First-principles data

compound; symmetry; case; theory; E_vac − EF [eV]
(110) Mg3Y2Sc surface; No. 123; 7.8 Å film; HSE06; 3.71
(010) Hf6In5Sb surface; No. 65; 19.8 Å film; r2SCAN+SOC; 3.88
LaAg2Al2; P4/nmm; (100) surface, 11.0 Å film; HSE06; 3.74
Sc8Ta; I4/mmm; (001) surface, 9.0 Å film; r2SCAN+SOC; 3.15